At the PBEsol on r2SCAN+rVV10 geometries level, an unsupported 6-cation-layer ZrO2 (-111) slab cleaved from the monoclinic P21/c phase (bare, doped with 1 Sr for Zr and 1 O vacancy per 44 Å² cell, dopants in the outermost cation layer) (remark: not checked against measurements) shows a solution energy (taking up rock-salt SrO and giving off monoclinic ZrO2) of -0.898 eV per Sr and a change on doping in the vacuum-level step (face near the dopants minus far face) of -1.22 eV.
According to LDA on r2SCAN+rVV10 geometries, a free-standing (100) film of 6 cation layers cut from polar orthorhombic (Pca21) Hf0.5Zr0.5O2 (polar axis c, Hf and Zr in alternate planes, 1×2 cell, bare, doped with 1 Sr for Hf and 1 O vacancy per 51 Å² cell, dopants in the outermost cation layer at the face with the lower vacuum level before doping) (remark: not checked against measurements) has a solution energy (taking up rock-salt SrO and giving off monoclinic HfO2) of -1.052 eV per Sr and a change on doping in the vacuum-level step (face with the higher vacuum level before doping minus face with the lower vacuum level before doping) of 1.15 eV.